First-principles data

| Formula | Space group | System | Method | Result |
|---|---|---|---|---|
| MoW | P4/nmm | - | LDA | electronic DOS in a window of about ±0.2 eV centered on the Fermi energy 0.559 states/eV per atom |
| Ag8Au | I4/mmm | (100) surface plane, 17.2-Å-thick slab | r2SCAN+SOC | electronic DOS in a window of about ±0.2 eV centered on the Fermi energy 0.320 states/eV per atom |
| V2AlC | - | (11-20) film, about 7 Å thick (on the ordered crystal's own axes), with Sn for the outermost Al | PBEsol | electronic DOS in a window of about ±0.2 eV centered on the Fermi energy 0.757 states/eV per atom |
| FeF2 | - | (001) film, about 10 Å thick, with H for the outermost F | PBEsol | electronic DOS in a window of about ±0.2 eV centered on the Fermi energy 0.398 states/eV per atom; spin polarization P close to the Fermi level -75.93 %; maximum spin magnetic moment on a single atom 3.550 Bohr magnetons |
| Ta2CN | P3m1 | - | r2SCAN | electronic DOS in a window of about ±0.2 eV centered on the Fermi energy 0.549 states/eV per atom; average electron speed at the Fermi level 3.801 10⁵ m/s |
| NbFeNi2 | I4/mmm | (100) surface, 5.4 Å film | PBEsol | electronic DOS in a window of about ±0.2 eV centered on the Fermi energy 1.091 states/eV per atom; spin polarization P close to the Fermi level -24.62 %; maximum spin magnetic moment on a single atom 2.849 Bohr magnetons |
| Co4Ni | I4/m | (110) surface plane, 11.6-Å-thick slab | r2SCAN | electronic DOS in a window of about ±0.2 eV centered on the Fermi energy 0.809 states/eV per atom; spin polarization P close to the Fermi level -71.46 %; maximum spin magnetic moment on a single atom 2.114 Bohr magnetons |
| VPdTe4 | Cm | sheet, 1 layer | HSE06+D3(BJ) | electronic DOS in a window of about ±0.2 eV centered on the Fermi energy 0.219 states/eV per atom; spin polarization P close to the Fermi level -28.10 %; maximum spin magnetic moment on a single atom 1.627 Bohr magnetons |